First-principles data

Calculations on HF on the Si-terminated (10-12) surface of TaSi₂ precovered with 19.6 F/nm² (1.53 nm² cell) with rev-vdW-DF2 (remark: the surface itself rearranges; the layer rearranges into a lower form than its reference; the layer has a lower arrangement that the search missed; may include a further rebuilding of the surface) yield a nearest-neighbour F_ads–Si_surf distance of 1.96 Å and an adsorbate F–H bond length of 0.98 Å.